Formula, Space group, Method, E_onset (α = 10 μm⁻¹) [eV], Reflectance at 589 nm [%], n at 589 nm, Extinction coefficient at 589 nm, n at 193 nm, Extinction coefficient at 193 nm, experiment
monoclinic O5Ta2, C2/m, TPSS, 3.814, 12.02, 2.062, 0.000, 1.922, 1.172, O5Ta2 (phase not stated): refractive index 2.28 (at 400 nm)